Simulation summary

[r2SCAN+rVV10] Ba2AlSbTe5 (Pnma): number of 5p electrons per barium atom in filled states = 6.0, Ba 5p-band center vs. VBM (occupied states) = -12.92 eV, number of 3p electrons per aluminum atom in filled states = 2.0, number of 5s electrons per antimony atom in filled states = 1.9, Sb 5s-band center vs. VBM (occupied states) = -8.43 eV, number of 5p electrons per antimony atom in filled states = 2.8